DFT results

At the r²SCAN+rVV10 level, Bi3Se2S2 (C2/m) shows an interband part of Im ε(ω) at a photon energy of 0.5 eV of 16, an interband part of Im ε(ω) at a photon energy of 0.75 eV of 5.3, an interband part of Im ε(ω) at a photon energy of 1 eV of 7.4, an interband part of Im ε(ω) at a photon energy of 1.25 eV of 6.9, an interband part of Im ε(ω) at a photon energy of 1.5 eV of 6.2 and an interband part of Im ε(ω) at a photon energy of 2 eV of 8.1.